DFT results

Task: estimate the r2SCAN meta-GGA result for the 193Ir Mössbauer spectrum of Sc$_{2}$Ir$_{3}$Zn (P-3m1).
Answer: mean isomer shift against Ir metal 0.26 mm/s

Q: What does r2SCAN meta-GGA give for the 193Ir Mössbauer spectrum of V6NiIr5 (P2/m)?
A: The mean isomer shift against Ir metal is 1.47 mm/s.

Q: What does r2SCAN meta-GGA give for the 193Ir Mössbauer spectrum of Y$_{2}$Ir$_{3}$ZnGa$_{4}$ (P-4m2)?
A: The mean isomer shift against Ir metal is 0.81 mm/s.

Q: What does r2SCAN meta-GGA give for the 193Ir Mössbauer spectrum of Sr$_{2}$Ir$_{3}$AuSb$_{4}$ (P-4m2)?
A: The mean isomer shift against Ir metal is -0.37 mm/s.

Task: estimate the r2SCAN meta-GGA result for the 193Ir Mössbauer spectrum of La$_{2}$MgIr$_{5}$B$_{2}$ (P4/mbm).
Answer: mean isomer shift against Ir metal 0.05 mm/s

Task: estimate the r2SCAN meta-GGA result for the 193Ir Mössbauer spectrum of CaLa$_{2}$Ir$_{9}$ (R-3m).
Answer: mean isomer shift against Ir metal 0.97 mm/s

Q: What does r2SCAN meta-GGA give for the 193Ir Mössbauer spectrum of Ca$_{2}$Ir$_{7}$Al$_{12}$ (P-6)?
A: The mean isomer shift against Ir metal is 0.79 mm/s.

Q: What does r2SCAN meta-GGA give for the 193Ir Mössbauer spectrum of Y$_{5}$Ir$_{4}$Cu (P4/mmm)?
A: The mean isomer shift against Ir metal is 1.47 mm/s.